Calculated properties

* clean TiO2(110) (rutile), ligand transfer O* + Htfac → O-H* + tfac* (tfac = trifluoroacetylacetonate), which hands tfac to a top Ti atom (originally bonded to 5 O), in-plane supercell area: 1.15 nm2: ωB97M-V//r²SCAN+rVV10 (remark: not checked against measurements; sensitive to the slab's thickness; the barrier may be largely the molecule's release from another site) activation barrier relative to the adsorbed state 0.24 eV, transition-state energy relative to the separated reactants -1.35 eV, reverse reaction barrier 0.98 eV, overall activation energy, taken as the largest climb from any state to a later one 0.24 eV
* H-Ge(111) surface with each top Ge atom singly terminated, etch step (*Ge)3Ge(NH2) + H2O(g) → (*Ge)2Ge(NH2)(OH) + *GeH (H2O breaking the Ge-Ge back bond), lateral cell size: 1.25 nm²: r²SCAN+rVV10 (remark: this method missed its lab check on barriers) activation barrier relative to the adsorbed reactants 2.08 eV, transition-state energy relative to the separated reactants 1.74 eV, Ea,rev 1.01 eV
* otherwise clean Si0.5Ge0.5(001)-2×1 with its in-plane lattice constant fixed to that of Si (strain −2.0%), reaction SiHCl* → SiCl* + H* (decomposition of an adsorbed fragment; the group's H moves to a surface Ge atom that is bonded to its site) bridging neighbouring atoms of two dimers in one row (Si and Si), 2.36 nm² simulation cell: HSE06-D3(BJ)//r²SCAN+rVV10 (remark: r2SCAN+rVV10 missed its lab check on barriers; one random arrangement of the alloy; the reference surface relaxed to a lower form) activation energy 1.08 eV, Ea,rev 0.75 eV
* β-ZrF4 (100) facet, ligand transfer F* + CH3COOH → CH3COO* + HF, which hands CH3COO to a top Zr atom (originally bonded to 6 F), in-plane supercell area: 1.54 nm2: HSE06-D3(BJ)//r²SCAN+rVV10 (remark: r2SCAN+rVV10 missed its lab check on barriers; a lower path may exist) activation barrier relative to the adsorbed state 1.29 eV, transition-state energy relative to the separated reactants -0.33 eV, ETS − E_products(ads) 0.21 eV
* hydroxylated β-Ga2O3 substrate, (010) face, OH site density 5.8 nm^-2 (terminal) and 5.8 nm^-2 (bridging), reaction O-GaEt2* + H2O2 → O-GaEt(OEt)* + H2O (oxidant's insertion; following O-H* + GaEt3 → O-GaEt2* + C2H6; the grafted Ga is bonded to one O and one OH of the surface), 1.37 nm² simulation cell: RPBE//r²SCAN+rVV10 (remark: not checked against measurements; a higher saddle may lie on the way; a lower path may exist; a structure isn't fully relaxed; the barrier may be largely the molecule's release from another site) activation barrier relative to the adsorbed state 1.04 eV, transition-state energy relative to the separated reactants 0.86 eV, barrier for the back reaction of the adsorbed products 4.80 eV
* (101) surface of α-cristobalite SiO2 with 4.9 Q³ silanols per nm², reaction O-Ti(C5H5)(NMe2)2* + H2O → O-Ti(C5H5)(NMe2)(OH)* + HNMe2 (co-reactant's ligand exchange; following O-H* + TiCp(NMe2)3 → O-Ti(C5H5)(NMe2)2* + HNMe2; the grafted Ti is bonded to one O of the surface), computational cell spanning 1.63 nm^2: RPBE//r²SCAN+rVV10 (remark: r2SCAN+rVV10 missed its lab check on barriers; a higher saddle may lie on the way; a lower path may exist) energy barrier relative to the adsorbed reactants 1.19 eV, transition-state energy relative to the separated reactants 0.85 eV, transition-state energy relative to the adsorbed products 0.91 eV
* H-passivated Ge0.875Sn0.125(001)-2×1, except at the reaction site, pseudomorphic to Ge with −1.9% in-plane strain, reaction SiH2Cl2(g) → SiH2Cl* + Cl* (dissociative adsorption) at the two atoms of one dimer (bare Ge and bare Ge), 2.56 nm² simulation cell: r²SCAN+rVV10 (remark: this method missed its lab check on barriers; one random arrangement of the alloy) activation barrier relative to the adsorbed state 0.47 eV, transition-state energy relative to the separated reactants 0.02 eV, Ea,rev 1.58 eV, overall reaction barrier, maximum energy rise from any state to a subsequent state 0.47 eV
* clean iridium (111) surface, reaction Ru(EtCp)2 → C14H17Ru* + H* (dissociative adsorption), 1.02 nm² simulation cell: RPBE//r²SCAN+rVV10 (remark: r2SCAN+rVV10 missed its lab check on barriers; a lower path may exist; other bonds change too) activation barrier relative to the adsorbed state 1.35 eV
* (0001) surface of GaN with an F : top-Ga ratio of 3 : 4, ligand transfer F* + TiCl4 → Cl* + TiFCl3, which hands Cl to a top Ga atom (originally bonded to 3 N and 3 F), in-plane supercell area: 1.40 nm2: ωB97M-V//r²SCAN+rVV10 (remark: r2SCAN+rVV10 missed its lab check on barriers; a higher saddle may lie on the way; a lower path may exist; other bonds change too; the polar slab has an unscreened field; the saddle may be that of another motion) activation barrier relative to the adsorbed state 0.56 eV, transition-state energy relative to the separated reactants -2.02 eV, ETS − E_products(ads) 0.08 eV
* otherwise unpassivated GaN(10-10) surface, reaction NH3(g) + CH3* → NH2* + CH4(g) (exchange with a surface group; the molecule's H atom bonds to the surface group's C atom, and the rest of the molecule stays on the surface) at a surface B atom next to N, with an H-terminated N neighbour, 1.32 nm² supercell: HSE06-D3(BJ)//r²SCAN+rVV10 (remark: not checked against measurements) activation barrier relative to the adsorbed state 2.01 eV, transition-state energy relative to the separated reactants 0.35 eV, barrier for the back reaction of the adsorbed products 1.29 eV
* fluorinated α-Al2O3 (0001) surface with an F coverage of 15.3 nm⁻², ligand transfer F* + Si(CH3)3(OCH3) → OCH3* + SiF(CH3)3, which hands OCH3 to a top Al atom (originally bonded to 3 O and 3 F), in-plane supercell area: 1.37 nm2: rev-vdW-DF2//r²SCAN+rVV10 (remark: r2SCAN+rVV10 missed its lab check on barriers; a surface atom is also pulled from its site) activation barrier relative to the adsorbed state 2.24 eV, transition-state energy relative to the separated reactants 1.88 eV, ETS − E_products(ads) 0.69 eV
* hydrogen-covered germanium (001) 2×1 surface, reaction GeH4(g) + H* → GeH3* + H2(g) (exchange with a surface group; the molecule's Ge atom gives one of its own H atoms to the leaving group, and takes the surface's) at a surface Sn atom next to Ge, 2.56 nm² simulation cell: HSE06-D3(BJ)//r²SCAN+rVV10 (remark: not checked against measurements) activation barrier relative to the adsorbed state 2.15 eV, transition-state energy relative to the separated reactants 1.83 eV, overall reaction barrier, maximum energy rise from any state to a subsequent state, including product desorption 2.15 eV
* β-Si3N4(0001) surface with 6.0 NH2/nm² and 6.0 NH/nm², reaction N-H* + TiF4 → N-TiF3* + HF (first ligand exchange), computational cell spanning 1.50 nm^2: HSE06-D3(BJ)//r²SCAN+rVV10 with a CCSD(T) cluster correction (remark: r2SCAN+rVV10 missed its lab check on barriers) energy barrier relative to the adsorbed reactants 1.43 eV, transition-state energy relative to the separated reactants 0.10 eV, transition-state energy relative to the adsorbed products 0.01 eV, effective barrier with desorption included (largest climb from any state to a later one along the reaction path) 1.48 eV
* (2×1)-reconstructed Si(100) surface with each dimer atom capped by a single H, etch step (*Si)2(*SiH)Si• + CF4(g) → (*Si)2(*SiH)SiF + CF3(g) (the dangling bond taking F from CF4), lateral cell size: 1.18 nm²: HSE06-D3(BJ)//r²SCAN+rVV10 (remark: this method missed its lab check on barriers; semilocal DFT tends to lower or remove radicals' barriers) activation barrier relative to the adsorbed reactants 1.57 eV, transition-state energy relative to the separated reactants 1.43 eV, transition-state energy relative to the adsorbed products 1.71 eV, effective barrier (largest energy rise from an earlier to a later state along the pathway, including desorption) 1.57 eV
* amorphous Si2N2O, reaction Si-N + CH3OH → Si-OCH3 + H-N of one molecule with one Si-N bond, at one 1.74 Å bond picked for a low product, with the attacked Si bonded to 1 O and 3 N, and the leaving N to 3 Si at angles of 115° and 121° to the bond: r²SCAN+rVV10 (remark: barely checked against measurements; a learned potential made the glass; other bonds change too; probably about 0.2 eV too low, to judge by coupled cluster on molecules; includes the molecule's move from another atom, where it may react more easily; the attacked bond doesn't fully break) activation energy Ea from the lowest-energy pre-reaction state at the bond 1.69 eV
* fluorinated m-HfO2(-111), F areal density 18.3 × 10¹⁴ cm⁻², ligand transfer F* + SiBr4 → Br* + SiFBr3, which hands Br to a top Hf atom (originally bonded to 5 F and 3 O), in-plane supercell area: 1.31 nm2: RPBE//r²SCAN+rVV10 (remark: r2SCAN+rVV10 missed its lab check on barriers; a higher saddle may lie on the way; a lower path may exist; the starting site has a lower form; the surface is metastable, as it has a lower form) activation barrier relative to the adsorbed state 1.99 eV, transition-state energy relative to the separated reactants 2.36 eV, ETS − E_products(ads) 0.50 eV
* a-HfF4, ligand transfer F* + Al(C2H5)3 → C2H5* + AlF(C2H5)2, which hands C2H5 to a top Hf atom (originally bonded to 6 F), in-plane supercell area: 1.39 nm2: RPBE//r²SCAN+rVV10 (remark: r2SCAN+rVV10 missed its lab check on barriers; a higher saddle may lie on the way; a lower path may exist; one site of one small amorphous model) activation barrier relative to the adsorbed state 0.15 eV, transition-state energy relative to the separated reactants 0.31 eV, ETS − E_products(ads) 0.57 eV
* pristine InAs(110) surface, reaction TiCl4 → TiCl3* + Cl* (dissociative adsorption), 1.57 nm² simulation cell: r²SCAN+rVV10 (remark: this method missed its lab check on barriers) activation barrier relative to the adsorbed state 0.24 eV, transition-state energy relative to the separated reactants -0.80 eV, Ea,rev 0.29 eV, overall reaction barrier, maximum energy rise from any state to a subsequent state 0.24 eV
* AlN (000-1) surface, 2×2, Al adatoms, otherwise adsorbate-free, reaction Al(CH3)3(g) → Al(CH3)2* + CH3* (dissociative adsorption; Al(CH3)2 goes to the N rest atom and CH3 to the Al adatom) at an adatom and the nearest rest atom (bare Al and bare N), 1.00 nm² simulation cell: HSE06-D3(BJ)//r²SCAN+rVV10 (remark: r2SCAN+rVV10 missed its lab check on barriers) activation barrier relative to the adsorbed state 0.06 eV, transition-state energy relative to the separated reactants -3.83 eV
* (110) surface of MgF2, ligand transfer F* + Al(CH3)3 → CH3* + AlF(CH3)2, which hands CH3 to a top Mg atom (originally bonded to 5 F; already with 1 CH3 in place of as many F), in-plane supercell area: 1.58 nm2: r²SCAN+rVV10 (remark: this method missed its lab check on barriers; no saddle was found; the barrier may be largely the molecule's release from another site; the product has a lower form) activation barrier relative to the adsorbed state 3.52 eV
* OH-functionalized amorphous InGaZnO4 (6.9 groups/nm²), reaction O-H* + SiMe3(NHSiMe3) → O-SiMe3* + SiMe3(NH2) (first ligand exchange), computational cell spanning 1.16 nm^2: RPBE//r²SCAN+rVV10 (remark: r2SCAN+rVV10 missed its lab check on barriers; one patch of a glass that a learned potential made) energy barrier relative to the adsorbed reactants 1.06 eV, transition-state energy relative to the separated reactants 1.36 eV, transition-state energy relative to the adsorbed products 1.12 eV, effective barrier with desorption included (largest climb from any state to a later one along the reaction path) 1.36 eV
* CoCl2(10-14) surface with one added formula unit of CoCl2, ligand transfer Cl* + HCOOH → HCOO* + HCl, which hands HCOO to the added Co atom (originally bonded to 4 Cl), in-plane supercell area: 1.49 nm2: HSE06-D3(BJ)//r²SCAN+rVV10 (remark: r2SCAN+rVV10 missed its lab check on barriers; a lower path may exist; the saddle may be that of another motion) activation barrier relative to the adsorbed state 1.13 eV, transition-state energy relative to the separated reactants -0.13 eV, energy barrier of the back reaction from an intermediate 0.47 eV, overall activation energy with desorption included, taken as the largest climb from any state to a later one 1.37 eV
* α-AlF3(01-12) with one added AlF3 unit, ligand transfer F* + SOCl2 → Cl* + SOFCl, which hands Cl to the added Al atom (originally bonded to 5 F), 1.92 nm² cell: r²SCAN+rVV10 (remark: this method missed its lab check on barriers; a lower path may exist; the barrier may be largely the molecule's release from another site) activation barrier relative to the adsorbed state 2.70 eV, transition-state energy relative to the separated reactants 1.19 eV, ETS − E_products(ads) 2.13 eV
* otherwise unpassivated GaSb(110) surface, reaction Al(CH3)2* → AlCH3* + CH3* (decomposition of an adsorbed fragment; the group's CH3 moves to a surface Ga atom that is bonded to its site, and its Al atom bonds to a surface Ga atom that is bonded to its site) at two bonded surface atoms (Ga-CH3 and Sb-Al(CH3)2), 1.58 nm² simulation cell: ωB97M-V//r²SCAN+rVV10 (remark: r2SCAN+rVV10 missed its lab check on barriers; the surface rearranged as it relaxed) forward barrier, highest climb from a minimum to a saddle point 0.63 eV, Ea,rev 0.03 eV